{"formula": "Ba₂CaMoO₆", "sg": "I4/m", "case": "substitutional La impurity at the Ba site, substitution level 1/6", "xc": "r²SCAN", "remark": "doubtful", "largest local magnetic moment (spin contribution) [μ_B]": 0.370}
{"formula": "rocksalt lead selenide", "case": "(001) facet, 9.3 Å thick film", "xc": "optB88-vdW", "surface energy per unit area [J/m2]": 0.39}
{"formula": "scandium chloride", "sg": "R3̄", "case": "two-dimensional crystal, 4-layer-thick film", "xc": "PBE+D3(BJ)", "mean nearest-neighbour (NN) spacing [Å]": 2.492, "out-of-plane distance between the outermost atoms [Å]": 20.53, "mean interlayer distance [Å]": 5.894}
{"formula": "rutile TiO2", "sg": "P42/mnm", "case": "(001) surface, 7.4 Å film", "measured": "bulk TiO2 (rutile, P42/mnm): band gap = 3.03 eV (bulk)", "xc": "HSE", "calculated band gap [eV]": 3.14}
{"formula": "CoNiAl2", "sg": "P21", "case": "(001) surface, 9.1 Å film", "xc": "GGA-PBEsol", "surface energy per unit area [J/m2]": 2.73}
{"formula": "In2PAs", "sg": "I-42d", "case": "(110) surface, 6.3 Å film", "xc": "GGA-PBEsol", "ionization energy [eV]": 5.05}
{"formula": "GaInN₄Sc₂", "sg": "P3m1", "case": "substitutional Se impurity at the N site (next to 3 In and 1 Sc), substitution level 1/16", "xc": "GGA-PBE", "calculated largest energy gap near the Fermi level [eV]": 0.948, "calculated electronic gap between occupied and empty levels [eV]": 0.000}
{"formula": "niobium phosphide", "sg": "I4₁md", "case": "(100) facet, 10.0 Å thick film", "xc": "GGA-PBE", "surface energy per unit area [J/m2]": 2.64}
{"formula": "AsGa₄Sb₃", "sg": "P4̄3m", "xc": "PET-OMat-S (machine-learned potential)", "mean atomic volume [Å³/atom]": 28.4}
{"formula": "Mg₂O₃Zn", "sg": "P3̄m1", "xc": "GGA-PBE", "unit-cell edge length a [Å]": 3.029, "c-axis length [Å]": 7.393}
{"formula": "In4GaB3Al2Sb10", "sg": "C2", "xc": "r²SCAN", "remark": "doubtful: the gap is so narrow that the bands may be inverted", "directionally averaged hole effective mass (harmonic mean) [m0]": 0.074}
{"formula": "Au₅Mn₂", "sg": "C2/m", "case": "(100) facet, 9.0 Å thick film", "xc": "DFT-LDA", "vacuum work function [eV]": 4.88}
{"formula": "AsGa₄In₂P₅", "sg": "Pm", "xc": "PET-OMAD-S (machine-learned potential)", "E_form [eV/atom]": -0.30}
{"formula": "wurtzite cadmium sulfide", "case": "neutral S vacancy, 36-atom supercell, S-rich conditions", "xc": "optB88-vdW", "remark": "doubtful: it includes the strain energy of another functional's geometry", "E_form [eV]": 2.75}
{"formula": "Bi₂GeSeTe₃", "sg": "R3m", "case": "two-dimensional crystal, 1 layer thick", "xc": "rev-vdW-DF2", "mean nearest-neighbour (NN) spacing [Å]": 2.996, "out-of-plane distance between the outermost atoms [Å]": 11.05, "unit-cell edge length a [Å]": 4.250}
{"formula": "S₂Se₂SnZr", "sg": "P3m1", "case": "substitutional Ga impurity at the Sn site, substitution level 1/4", "xc": "HSE", "remark": "doubtful", "net spin magnetic moment per cell [μ_B]": 0.000, "largest local magnetic moment (spin contribution) [μ_B]": 0.001}